With r²SCAN, we obtain for CaAl4O7 [C2/c] a shear modulus of 49 GPa and a modulus of elasticity of 129 GPa. With r²SCAN, we obtain for V11S16 [P-1] a volume per atom of 17.1 Å³ per atom.